Simulation summary

With r²SCAN, we obtain for a neutral germanium vacancy defect (VGe) (site 5 of 7) in SnGe7 in Imm2 (32-atom supercell) a density of electronic states g(E) within roughly 0.4 eV on either side of the Fermi level of 0.173 states/eV per atom.